Computed values

Crystal	Case	Functional	Remark	Adsorption energy before reaction (negative if bound) [eV]	Reaction energy (from the separated reactants to the product) [eV]
(2×1)-reconstructed Si(100) surface with each dimer atom capped by a single F	etch step (*Ge)2(*GeF)SiF + HF(g) → (*Ge)(*GeF)SiF2 + *GeH (HF breaking the Si-Ge back bond; Ge in place of three of the site's Si neighbours), 1.18 nm² cell	HSE06-D3(BJ)//r2SCAN+rVV10 with a ωB97M-V cluster correction	not checked against measurements	-0.34	-0.64